Computed values

PBEsol predicts that Si: silicon with 2 Cu and 1 H added, in charge state −1, structure 07e1ba has an energy from the start of -0.08 eV.
r²SCAN predicts that HfO2: the (−111) surface of monoclinic HfO2 with 4 H added and 1 O removed, structure ac1a73 has an energy from the start of -0.43 eV.